Computed values

Within r2SCAN+rVV10//rev-vdW-DF2, the CH3CC + O → CH2CC + OH reaction with all species adsorbed on Mo(110) (remark: not checked against measurements) is found to have a reaction energy for separately adsorbed reactants and products of 1.30 eV.